1. Ga<sub>2</sub>Al<sub>2</sub>P<sub>3</sub>Cl<sub>3</sub> (C2): DFT-PBEsol cell length a 11.36 Å, b-axis length 6.143 Å, lattice constant c 6.321 Å, volumetric mass density 3.278 g/cc, ⟨d<sub>NN</sub>⟩ 2.355 Å, β (conventional cell) 115.6 deg
2. InGa<sub>3</sub>S<sub>4</sub> (P3m1), Cl<sub>S</sub> (site 3 of 4), 1 in 16: r2SCAN+D3(BJ) cell length a 3.623 Å, lattice constant c 16.03 Å, average bond length at the dopant site (3 nearest neighbors) 2.727 Å, ΔV<sub>atom</sub>/V<sub>atom</sub> 0.186 %
3. 1T-PtSe2 (P-3m1): PBE+D3(BJ) cell length a 3.771 Å, lattice constant c 4.805 Å, volumetric mass density 9.905 g/cc, ⟨d<sub>NN</sub>⟩ 2.527 Å, mean layer spacing 4.805 Å; vs lab value: a = 3.728, c = 5.081 Å (Cd(OH)2 type, 293 K, X-ray powder diffraction), density = 9.53 g/cm³
4. CsKSBr<sub>3</sub>I<sub>3</sub> (R3m), Rb<sub>Cs</sub>, 1 in 4: DFT-PBEsol cell length a 7.624 Å, lattice constant c 18.74 Å, average bond length at the dopant site (12 nearest neighbors) 3.786 Å, ΔV<sub>atom</sub>/V<sub>atom</sub> -0.779 %
5. Li<sub>2</sub>RhPtGa<sub>4</sub> (R-3m): DFT-PBE cell length a 4.334 Å, lattice constant c 21.31 Å
6. zinc silicon nitride (R3m), Cu<sub>Zn</sub>, under -1% of biaxial strain in the (0001) plane (on the ordered crystal's own axes), 1 in 7: DFT-PBE cell length a 3.055 Å, lattice constant c 15.78 Å, average bond length at the dopant site (4 nearest neighbors) 1.994 Å, ΔV<sub>atom</sub>/V<sub>atom</sub> 0.120 %
7. TiTaSi<sub>4</sub> (P-1), Ge<sub>Si</sub> (next to 4 Si, 3 Ta and 1 Ti), 1 in 24: DFT-PBE cell length a 3.560 Å, b-axis length 7.153 Å, lattice constant c 7.203 Å, average bond length at the dopant site (8 nearest neighbors) 2.644 Å, ΔV<sub>atom</sub>/V<sub>atom</sub> 0.510 %
8. Be<sub>2</sub>YNbSiGe (P3m1), Sb<sub>Si</sub>, 11.1% Sb: DFT-PBE cell length a 3.788 Å, lattice constant c 7.489 Å, average bond length at the dopant site (3 nearest neighbors) 2.328 Å, ΔV<sub>atom</sub>/V<sub>atom</sub> 1.252 %
9. RuCo<sub>6</sub> (C2/m), Al<sub>Co</sub> (next to 10 Co and 2 Ru), 4.17% Al: DFT-PBEsol cell length a 7.868 Å, b-axis length 3.512 Å, lattice constant c 5.553 Å, average bond length at the dopant site (12 nearest neighbors) 2.529 Å, ΔV<sub>atom</sub>/V<sub>atom</sub> 0.843 %
10. Cd<sub>5</sub>HgSTe<sub>5</sub> (P3m1), P<sub>Te</sub> (site 5 of 5), 1 in 15: DFT-PBE cell length a 4.566 Å, lattice constant c 22.59 Å, average bond length at the dopant site (4 nearest neighbors) 2.526 Å, ΔV<sub>atom</sub>/V<sub>atom</sub> -2.086 %
11. SnSi<sub>5</sub>C<sub>6</sub> (Cm): DFT (r2SCAN) cell length a 11.76 Å, b-axis length 3.149 Å, lattice constant c 7.532 Å
12. TiMoN (Imma): DFT-PBEsol cell length a 4.140 Å, b-axis length 4.252 Å, lattice constant c 8.030 Å, volumetric mass density 7.417 g/cc, ⟨d<sub>NN</sub>⟩ 2.021 Å, shortest nearest-neighbor distance 1.987 Å
13. zinc-blende indium antimonide, Pb<sub>In</sub>, 1 in 16: DFT-PBE cell length a 6.667 Å, average bond length at the dopant site (4 nearest neighbors) 2.982 Å, ΔV<sub>atom</sub>/V<sub>atom</sub> 1.260 %
14. Nb<sub>2</sub>MnCoSb<sub>2</sub> (R3m): DFT-PBE cell length a 4.241 Å, lattice constant c 20.57 Å
15. Ti<sub>3</sub>TaSi<sub>4</sub> (Pmmm): DFT-PBEsol cell length a 3.564 Å, b-axis length 4.332 Å, lattice constant c 7.544 Å, volumetric mass density 6.230 g/cc, ⟨d<sub>NN</sub>⟩ 2.587 Å, mean nearest-neighbour (NN) distance of tantalum for a coordination number of 12 2.766 Å
16. NaScO2 (R-3m), Cd substituting for Na, under +4.5% of biaxial strain in the (0001) plane, 1 in 7: DFT-PBEsol cell length a 3.292 Å, lattice constant c 16.16 Å, average bond length at the dopant site (6 nearest neighbors) 2.562 Å, ΔV<sub>atom</sub>/V<sub>atom</sub> 1.675 %
17. InGaSSe (R3m): PBE+D3(BJ) cell length a 3.805 Å, lattice constant c 24.12 Å, volumetric mass density 4.867 g/cc, ⟨d<sub>NN</sub>⟩ 2.512 Å, mean layer spacing 8.041 Å
18. rammelsbergite (NiAs2) (Pnnm), Co substituting for Ni, 1 in 8: DFT-PBEsol cell length a 4.742 Å, b-axis length 5.754 Å, lattice constant c 3.495 Å, average bond length at the dopant site (6 nearest neighbors) 2.321 Å, ΔV<sub>atom</sub>/V<sub>atom</sub> -0.578 %
19. cubic Laves phase ZrNi<sub>2</sub>, Ag<sub>Ni</sub>, 1 in 16: DFT-PBEsol cell length a 6.927 Å, average bond length at the dopant site (6 nearest neighbors) 2.521 Å, ΔV<sub>atom</sub>/V<sub>atom</sub> 2.344 %
20. SnSiO<sub>4</sub> (Cmmm), In<sub>Sn</sub>, 1 in 4: DFT (LDA) cell length a 6.256 Å, b-axis length 6.433 Å, lattice constant c 2.927 Å, average bond length at the dopant site (6 nearest neighbors) 2.080 Å, ΔV<sub>atom</sub>/V<sub>atom</sub> 1.183 %
21. epsilon-Ag<sub>3</sub>Sn, Pd<sub>Ag</sub> (site 1 of 2), 1 in 24: DFT-PBEsol cell length a 4.757 Å, b-axis length 5.925 Å, lattice constant c 5.117 Å, average bond length at the dopant site (12 nearest neighbors) 2.920 Å, ΔV<sub>atom</sub>/V<sub>atom</sub> -0.712 %
22. TiMoN2 (C2/m), V substituting for Mo (site 3 of 3), 1 in 8: DFT-PBEsol cell length a 9.799 Å, b-axis length 5.654 Å, lattice constant c 5.504 Å, average bond length at the dopant site (6 nearest neighbors) 2.086 Å, ΔV<sub>atom</sub>/V<sub>atom</sub> -0.789 %
23. Hf<sub>2</sub>TiS<sub>3</sub>Se<sub>3</sub> (P3m1), As<sub>S</sub> (site 3 of 3), 16.7% As: PBE+D3(BJ) cell length a 3.590 Å, lattice constant c 17.50 Å, average bond length at the dopant site (3 nearest neighbors) 2.576 Å, ΔV<sub>atom</sub>/V<sub>atom</sub> 0.086 %
24. Ti<sub>3</sub>Co<sub>3</sub>Ge<sub>2</sub>Si (P3), Ga<sub>Ge</sub> (next to 6 Co and 3 Ti), 1 in 6: DFT (r2SCAN) cell length a 6.046 Å, lattice constant c 3.768 Å, average bond length at the dopant site (9 nearest neighbors) 2.493 Å, ΔV<sub>atom</sub>/V<sub>atom</sub> 0.146 %
25. MgSn5O6, sheet: DFT-PBEsol cell length a 5.399 Å, b-axis length 16.17 Å, ⟨d<sub>NN</sub>⟩ 2.120 Å, out-of-plane distance between the outermost atoms 2.374 Å, mean nearest-neighbour (NN) distance of tin for a coordination number of 4 2.228 Å
26. ScIn<sub>4</sub>GaN<sub>6</sub> (P3m1), Sn<sub>In</sub> (site 2 of 4), 1 in 12: DFT (LDA) cell length a 3.460 Å, lattice constant c 16.50 Å, average bond length at the dopant site (4 nearest neighbors) 2.068 Å, ΔV<sub>atom</sub>/V<sub>atom</sub> 0.214 %
27. wurtzite boron nitride, C<sub>N</sub>, 6.25% C: DFT-PBEsol cell length a 2.548 Å, lattice constant c 4.223 Å, average bond length at the dopant site (4 nearest neighbors) 1.579 Å, ΔV<sub>atom</sub>/V<sub>atom</sub> 0.886 %
28. Cd<sub>2</sub>AsI (R3m): DFT-PBEsol cell length a 4.480 Å, lattice constant c 22.55 Å, volumetric mass density 5.425 g/cc, ⟨d<sub>NN</sub>⟩ 2.662 Å, shortest nearest-neighbor distance 2.534 Å
29. AuSn2 (I4/mmm): DFT-PBEsol cell length a 3.263 Å, lattice constant c 12.91 Å, volumetric mass density 10.49 g/cc, ⟨d<sub>NN</sub>⟩ 2.982 Å, shortest nearest-neighbor distance 2.982 Å; vs lab value: AuSn2 (ε, orthorhombic, Pbca): density = 10.07 g/cm³
30. stannite copper cadmium tin sulfide (I-42m): DFT (r2SCAN) cell length a 5.585 Å, lattice constant c 10.88 Å; vs lab value: a = 5.586 Å (tetragonal)
31. InGaPSb (R3m), Cd substituting for Ga, 25% Cd: DFT-PBEsol cell length a 4.186 Å, lattice constant c 21.51 Å, average bond length at the dopant site (4 nearest neighbors) 2.612 Å, ΔV<sub>atom</sub>/V<sub>atom</sub> 0.538 %
32. Ge<sub>7</sub>Si<sub>5</sub> (P3m1): DFT (r2SCAN) cell length a 3.919 Å, lattice constant c 19.44 Å